| Crystal | Symmetry | Case | Method | Remark | Result |
|---|---|---|---|---|---|
| gaseous WH2F2⁻ | - | quartet, anion of: difluorodihydridotungsten | ωB97X-D3(BJ) | a ground state's spin is unsure | q_Hirshfeld(W) 0.10 e; Hirshfeld charge q(H) per atom -0.20 e; Hirshfeld charge q(F) per atom -0.35 e; Hirshfeld spin on W 2.70; Hirshfeld Nα − Nβ for each H atom 0.06; Hirshfeld Nα − Nβ for each F atom 0.09 |
| bare Mo(110) | - | reaction BuNH2 → C4H10N* + H* (by N-H scission; BuNH2 = butylamine), 1.12 nm² cell | rev-vdW-DF2//r2SCAN+rVV10 | not checked against measurements | reaction energy before product desorption, relative to the separated reactants -2.29 eV |
| gas-phase release of a singly charged chlorine cation from BeCl2⁺ to form BeCl | - | - | ωB97M-V//ωB97X-D3(BJ) | not checked against measurements | fragmentation energy at 0 K 6.51 eV |
| rearranged form of amorphous SiO2 with F | - | one impact of a neutral 15 eV Ar atom, incident along the normal, aimed at a point 0.1 Å from the middle of the widest gap between the top atoms, on a line that passes 1.84 Å from F 0.5 Å below the top and 1.56 Å from O 1.2 Å below the top, slab at 0 K, depths below the host's highest atom, negative above it | r2SCAN molecular dynamics | one trajectory, not a mean; a learned potential made the glass | depth z of the projectile 1.3 fs into the simulation -2.18 angstrom; depth z of the projectile 8.9 fs into the simulation -1.53 angstrom; depth z of the projectile 16.6 fs into the simulation -0.89 angstrom; depth z of the projectile 24.7 fs into the simulation -0.24 angstrom; depth z of the projectile 33.7 fs into the simulation 0.38 angstrom; depth z of the projectile 43.4 fs into the simulation 0.96 angstrom |
| alpha-Al2O3 | R-3c | Hf on Al's site next to N on O's site, charge 0, C1 symmetry | RPBE at r2SCAN's lattice | the structure may be metastable in r2SCAN | average N–Al bond length over 2 bonds to the defect N 1.847 angstrom |
| Cu2O(100) slab with 5.6 bridge-bonded OH per nm² (native Cu oxide model) | - | HfCl4 adsorbed on a full inhibitor layer of 3-hexyne (bound by hexyne + H* → C6H11*; 2.8 per nm²), less one molecule per cell,, 1.43 nm² cell | transition-state theory on optB88-vdW//r2SCAN+rVV10 | not checked against measurements; with estimated vibrations | Arrhenius desorption activation energy of the intact molecule at 250 °C 1.23 eV; log10(k_des/s⁻¹) for molecular desorption at 150 °C 2.5; log10(k_des/s⁻¹) for molecular desorption at 250 °C 5.3; log10(k_des/s⁻¹) for molecular desorption at 350 °C 7.2 |
| a parallel bilayer of WS2 sliding from AbA BcB to AbA CaC stacking | - | sites lettered from the bottom, anions in capitals | r2SCAN+rVV10 | - | a (constrained to the monolayer lattice constant aML) 3.173 angstrom; change in electrostatic potential difference across the slab (vacuum above minus vacuum below) 106.3 mV; 2D ferroelectric polarization (half the magnitude of the out-of-plane dipole change per area on switching) 0.471 pC/m |
| clean monoclinic HfO2(-111) | - | ordered monolayer of the alcohol C8H18O (R-OH → RO* + H*, R = octyl, H* on a surface anion), 4.58 molecules per nm², 2 per cell | optB88-vdW on rev-vdW-DF2 geometries | this kind of calculation missed its lab check; such changes were mostly too negative; protons moved, so the layer isn't quite the equation's product | ΔWF upon coating (vacuum-level offset, band bending not included) -1.50 eV |
| Si–O bond-breaking reaction between H2O and the organosilicate low-k model compound Si(CH3)(OH)2-OSiH3 in the aqueous phase | - | 3 further explicit waters, in pure water, associative path | r2SCAN-D4/SMD//B3LYP-D4 | this method missed its lab check | G(reactant complex) − G(separated reactants) at 25 °C 5.3 kJ mol⁻¹; ΔG(separated reactants → intermediate adduct) at 25 °C 94.2 kJ mol⁻¹; ΔG of the product complex vs. separated reactants (25 °C) 19.1 kJ mol⁻¹ |
| Mg,O-codoped wurtzite GaN with 8.33% of the cation sites occupied by Mg and 8.33% of the anion sites by O | - | stress-free, one quasi-random Ga44Mg4N44O4 cell, uniform polarization reversal through the layered hexagonal structure | LDA | not checked against measurements | ferroelectric switching barrier 408.4 meV per formula unit; energy of the switched state relative to the initial state, with the dopant sites unchanged 0.2 meV per formula unit |
| reactant complex of the gas-phase abstraction TiCpCl3 + SiH3 → TiCpCl2 + SiH3Cl | - | doublet | r2SCAN-D4//ωB97X-D3(BJ) | not checked against measurements | relative enthalpy at 298 K (vs. separated reactants) -4.4 kJ mol⁻¹ |
| dissociative ionization of gaseous CHF2CF2 to CHF2⁺ + CF2 + 2e⁻ by electron impact | - | parent molecule: 1,1,2,2-tetrafluoroethyl radical | PBE0-D3(BJ)//ωB97X-D3(BJ) | not checked against measurements | 0 K thermochemical limit for the reaction 11.29 eV |
| a-Si3N4 with 4.3 NH2/nm² and 4.3 NH/nm² | - | reaction APTES → SiC9H23NO3* (in which the surface's N-Si bond parts; APTES = (3-aminopropyl)triethoxysilane), 1.16 nm² cell | HSE06-D3(BJ)//r2SCAN+rVV10 | r2SCAN+rVV10 missed its lab check on barriers; its edge-sharing tetrahedra may be unusually reactive; one patch of a glass that a learned potential made; the slab has a lower form | TS energy relative to separated reactants 0.09 eV |
| the gas-phase dissociation NH3⁺ → NH2⁺ + H | - | - | ωB97M-V//ωB97X-D3(BJ) | not checked against measurements | fragmentation energy at 0 K 5.53 eV |
| diamond-cubic Ge | Fd-3m | N on Ge's site, at the measured lattice, charge +1, Td symmetry, local vibrational mode: the only one, 3-fold degenerate | r2SCAN | - | harmonic wavenumber shift Δν for ¹⁵N-for-¹⁴N substitution at the defect's nitrogen atom -11.5 cm-1 |
| hexagonal wurtzite AlN(0001) slab between the V-terminated (111) surfaces of two VN electrodes shorted together | - | 8 cation planes thick, rock-salt VN strained to fit the film, abrupt single-domain model, planes counted from the interface that the polarization points away from | r2SCAN+rVV10 | not checked against measurements; the electrode is strained by up to 5.6%; an electrode reconstructed | layer-projected DOS at the Fermi energy, cation layer 7 0.0039 per eV per cation; layer-projected DOS at the Fermi energy, cation layer 8 0.023 per eV per cation |
| Si-N cleavage reaction in silicon nitride wet etching by aqueous HF2⁻ (model cluster SiF3-NHSiH3) | - | 3 further explicit waters, etchant at 1 mol/L, associative path | r2SCAN-D4/SMD//B3LYP-D4 | this method missed its lab check | G(reactant complex) − G(separated reactants) at 25 °C 18.0 kJ mol⁻¹; ΔG(INT1, adduct) at 25 °C relative to separated reactants -22.8 kJ mol⁻¹; Gibbs free energy of the second intermediate (adduct) relative to the separated reactants at 25 °C -12.9 kJ mol⁻¹; ΔG‡ for Si-O bond formation via TS3 measured from the separated reactants at 25 °C -8.4 kJ mol⁻¹; ΔG(separated reactants → adduct IM3) at 25 °C -59.3 kJ mol⁻¹; ΔG‡ of TS4 measured from the separated reactants at 25 °C (Si–N scission and H transfer) -34.8 kJ mol⁻¹ |
| gas-phase dissociation WO2Me → W(O)Me + O | - | - | PBE0-D3(BJ)//ωB97X-D3(BJ) | not checked against measurements | BDE at 0 K 7.27 eV |
| the gas-phase reaction TiCp(NEtMe)3 → TiCp(NEtMe)2 + NEtMe | - | - | PBE0-D3(BJ) | - | R(Ti-N_LG) in the reactant, LG = leaving group 1.934 angstrom; summed Wiberg-Mayer bond order to the departing ligand 0.94; k_rel (relaxed force constant) of the bond undergoing dissociation 269 N/m; total Bader charge of the departing ligand in the reactant complex -0.53 e; electronic dissociation energy with fragments kept at their geometries in the reactant 329 kJ mol⁻¹ |
| wurtzite GaN | P63mc | Li interstitial | DD-RSH-CAM | a lower state may be missing; this method missed its lab check | q_max (stable charge states) 1 e; q_min (lowest stable charge state) 0.00 e |
| homogeneous gas-phase protolytic reaction between SiBr4 and HCl producing SiBr3Cl and HBr | - | - | CCSD(T)//ωB97X-D3(BJ) | the same calculation in ωB97M-V missed its lab check on activation energies; its basis overbinds saddles with such heavy atoms, so the barrier is probably too low | Δ‡H at 298 K (singlet PES, referenced to separated reactants) 172.4 kJ mol⁻¹ |
| clean Ge-terminated Si(001)-(2×1) | - | reaction Si2H6(g) → SiH3* + SiH3* (dissociative adsorption; the two halves go to neighbouring atoms of two dimers in one row) at whichever two nearby dimer atoms give the lowest path (bare Ge and bare Ge), 2.36 nm² cell | transition-state theory on r2SCAN+rVV10 | this method missed its lab check on barriers; a lower path may exist | log10 of the reaction rate per free site in s⁻¹ from the gas at 1 Torr and 400 °C -1.3; log10 of the reaction rate per free site in s⁻¹ from the gas at 1 Torr and 600 °C -0.6; log10 of the reaction rate per free site in s⁻¹ from the gas at 1 Torr and 800 °C -0.2; log10 of the reaction rate per free site in s⁻¹ from the gas at 1 Torr and 1000 °C 0.2; log₁₀ of the first-order rate constant for reaction from the adsorbed state, in s⁻¹, at 400 °C 5.4; log₁₀ of the first-order rate constant for reaction from the adsorbed state, in s⁻¹, at 600 °C 6.8 |
| Y-substituted wurtzite AlN (16.7% cation-site substitution) | - | (0001) film at 0% biaxial strain, one quasi-random Al40Y8N48 cell, uniform polarization reversal through the layered hexagonal structure | r2SCAN | not checked against measurements | ferroelectric switching barrier 402.1 meV per formula unit; energy of the switched state relative to the initial state, with the dopant sites unchanged 5.1 meV per formula unit |
| GaF3 in amorphous form | - | reaction Ga(acac)2* + F* + Hacac(g) → Ga(acac)3* + HF(g) at a top Ga atom (originally bonded to 5 F), 1.39 nm² cell | ωB97M-V//r2SCAN+rVV10 | not checked against measurements; a state may be metastable; crowded by its periodic images; one site of one small amorphous model | reaction energy of the ligand uptake step 0.02 eV |